DFT results

Task: estimate the GGA-PBE result for Sn$_2$Sb$_2$O$_7$ (P2$_1$/c).
Answer: formation energy per atom -0.98 eV per atom

Task: estimate the r²SCAN result for Al5PAs4 (R3m).
Answer: formation energy per atom -0.65 eV per atom

Q: What does GGA-PBEsol give for Nb$_4$Se$_3$ (R$\bar{3}$m)?
A: The formation energy per atom is -0.29 eV per atom.

Q: What does PBE+D3(BJ) give for BiSb$_3$Se$_6$ (R3m)?
A: The formation energy per atom is -0.30 eV per atom.

Task: estimate the GGA-PBEsol result for CoNiGeSi (Pmmm).
Answer: formation energy per atom -0.24 eV per atom

Q: What does r²SCAN+D3(BJ) give for ordered MoSe$_{1.75}$Te$_{0.25}$ (Cm)?
A: The formation energy per atom is -0.69 eV per atom.

Q: What does PET-OMat-S (machine-learned potential) give for Al$_8$WTaTi$_2$ (Imm2)?
A: The formation energy per atom is -0.27 eV per atom.

Q: What does PW91 give for L12 trinickel silicide?
A: The formation energy per atom is -0.46 eV per atom.
Experimentally, it has a formation enthalpy of -149 kJ/mol, or -0.386 eV/atom (298 K).

Q: What does PET-OMAD-S (machine-learned potential) give for Mg$_6$Se$_5$Te (R3)?
A: The formation energy per atom is -1.15 eV per atom.

Q: What does GGA-PBE give for TaWMoAs3 (P-6m2) (remark: doubtful: it includes the strain energy of another functional's geometry)?
A: The formation energy per atom is -0.16 eV per atom.

Q: What does GGA-PBEsol give for In$_2$FBr (P4/mmm)?
A: The formation energy per atom is -0.91 eV per atom.

Task: estimate the GGA-PBEsol result for SnCoCu$_2$ (Fm$\bar{3}$m).
Answer: formation energy per atom 0.17 eV per atom

Q: What does MACE-MPA-0 (machine-learned potential) give for ordered MgS$_{0.6}$Se$_{0.4}$ (R3m)?
A: The formation energy per atom is -1.35 eV per atom.

Task: estimate the PET-OMat-S (machine-learned potential) result for GaIn$_5$As$_6$ (P3m1).
Answer: formation energy per atom -0.23 eV per atom

Q: What does rev-vdW-DF2 give for GeSb2Se2Te2 (R3m)?
A: The formation energy per atom is -0.17 eV per atom.

Q: What does PET-OMat-S (machine-learned potential) give for Hf$_2$SiN$_4$ (Imma)?
A: The formation energy per atom is -1.23 eV per atom.

Task: estimate the GGA-PBEsol result for ZnCuO$_2$ (P3m1).
Answer: formation energy per atom -0.91 eV per atom

Task: estimate the r²SCAN result for Sn$_6$SeTe$_5$ (P2/m).
Answer: formation energy per atom -0.28 eV per atom

Q: What does vdW-DF-cx give for HfZrCo6B (P4mm) (remark: doubtful: it includes the strain energy of another functional's geometry)?
A: The formation energy per atom is -0.38 eV per atom.

Q: What does GGA-PBEsol give for Zn$_2$Pb$_3$S$_3$Se$_2$ (R3m)?
A: The formation energy per atom is -0.43 eV per atom.

Q: What does SevenNet-l3i5 (machine-learned potential) give for Pb2HfTiO6 (Amm2)?
A: The formation energy per atom is -2.44 eV per atom.

Task: estimate the PBE+U result for SnNi$_3$Rb$_2$F$_{12}$ (R$\bar{3}$m).
Answer: formation energy per atom -2.65 eV per atom

Task: estimate the TPSS result for Zn$_2$CaN$_2$ (P$\bar{3}$m1) (remark: doubtful: it includes the strain energy of another functional's geometry).
Answer: formation energy per atom -0.41 eV per atom

Task: estimate the SevenNet-l3i5+D3(BJ) (machine-learned potential) result for SnTiPbBaO$_6$ (P4$_2$/mmc).
Answer: formation energy per atom -2.33 eV per atom